Simulation summary

When the (100) surface of SrNiGe2 [Cmmm] (4.1 Å film) is calculated with r2SCAN (remark: doubtful: the cells may differ in a second way, such as a distortion that only some of them made, so their differences needn't come from the stated change), the WF is 3.26 eV.
When the (11-20) face of Cs2Rb2HgBi2 [R-3m] (15.9 Å film) is calculated with HSE06, the VBM depth below vacuum is 2.96 eV.
When Ca on the vanadium site in paramontroseite vanadium(IV) oxide [Pnma] (1 in 8) is calculated with SOGGA (remark: doubtful: it includes the strain energy of another functional's geometry), the energy of substitution is -0.42 eV.
We ran HISS on Ta3Nb4Rh [P4/mmm] and found that its computed energy gap is 0.00 eV.
We ran HSE06 on a (100) film of NbPt (about 9 Å thick, with Ta for the outermost Nb) and found that its computed energy gap is 0.00 eV.
When the (110) surface of Fe3PtNi2 [P4/mmm] (5.5 Å film) is calculated with PBEsol, the computed energy gap is 0.00 eV.
When the neutral Pd vacancy in VPdS2 [P-6m2] (36-atom cell, from the pure elements) is calculated with r2SCAN, the defect formation energy is 0.97 eV.
We ran PET-OMat-S (machine-learned potential) on ZrNb3C2N2 [P4/mmm] and found that its lowest optical-branch frequency at the BZ center (negative for an imaginary mode) is 109.1 cm-1.
We ran MS-B86bl on the (010) surface of ZrRhAs [Pnma] (3.9 Å film) and found that its DOS near EF (about ±0.2 eV) is 0.726 states/eV per atom.
When the (11-20) face of chromium gallium carbide (Cr2GaC) [R-3m] (7.1 Å film) is calculated with HSE06, the magnetic moment per atom is 1.27 Bohr magnetons per atom.
We ran MACE-MPA-0 (machine-learned potential) on a neutral Cu vacancy (site 4 of 4) in Pt2NiCu5 [Pmmm] (32-atom cell, from the pure elements) and found that its defect formation energy is 1.26 eV.
When HfZrIr2W2 [Imm2] is calculated with r2SCAN+D3(BJ), the cell volume per atom is 17.2 Å³ per atom.
When neutral Ni on the Co site (next to 8 Co, 1 Fe and 3 Ni) in FeCo8Ni3 [P-31m] (36-atom cell) is calculated with r2SCAN, the DOS near EF (about ±0.4 eV) is 0.811 states/eV per atom, the electron spin polarization in an energy window around EF is -64.07 %, the total spin magnetic moment of the cell is 56.97 μ_B and the maximum local spin moment is 2.857 μ_B.
We ran HSE06 on Sr2PdAuZn2 [Pmc21] and found that its enthalpy of formation is -0.58 eV/atom.
We ran PBEsol on CuAsSe2 [Pna21] and found that its cell volume per atom is 22.0 Å³ per atom.
When the neutral O vacancy (4-fold site) in LiRuBi2O6 [P21/c] (40-atom cell) is calculated with r2SCAN (remark: not the ground state), the computed gap between the highest occupied and lowest unoccupied levels is 0.000 eV.
When an isolated sheet of ordered WSe0.5Te1.5 [Pmc21] (3 layers) is calculated with r2SCAN+rVV10, the cleavage energy Ecl is 0.39 J m-2.
When W substituting for Nb in NbMo7 [P4/mmm] (1 in 4) is calculated with mTASK, the DOS near EF (about ±0.4 eV) is 0.481 states/eV per atom.
When neutral N on the C site (next to 3 Hf and 3 V) in Hf5VC2N4 [P3m1] (48-atom cell) is calculated with PBEsol (remark: doubtful: the cells may differ in a second way, such as a distortion that only some of them made, so their differences needn't come from the stated change), the DOS near EF (about ±0.4 eV) is 0.305 states/eV per atom.
When Mn3FeCoPd2Ni [C2/m] is calculated with MACE-MPA-0 (machine-learned potential), the shear modulus (VRH average) is 44.42 GPa, the E_VRH is 122.3 GPa, the highest Γ-point phonon frequency of the simulation cell is 278.7 cm-1, the VRH Poisson's ratio is 0.377, the longitudinal sound velocity vl (polycrystalline) is 5.181 km s⁻¹ and the isotropic aggregate VS is 2.305 km s⁻¹.
When neutral Si on the Ga site (4-fold site) in La2Au4Ga3Si [P-4m2] (30-atom cell, from the pure elements) is calculated with PBEsol, the defect formation energy is 0.11 eV.
When Cd substituting for Pd in Pd4Ag3Cu [C2/m] (1 in 16) is calculated with r2SCAN, the DOS near EF (about ±0.4 eV) is 0.458 states/eV per atom.
When neutral Ag on the Cl site (5-fold site) in CsAgCl3 [I4/mmm] (40-atom cell, from the pure elements) is calculated with HSE06 (remark: doubtful: it includes the strain energy of another functional's geometry), the defect formation energy is 0.68 eV.
We ran vdW-DF3-opt2 on a neutral La self-interstitial in LaZrGe [P4/nmm] (24-atom cell) and found that its DOS near EF (about ±0.4 eV) is 0.963 states/eV per atom.